Computed values

Q: What does r2SCAN+rVV10 give for Sc2NbMo3 (R-3m)?
A: The volume per atom is 19 Å³/atom.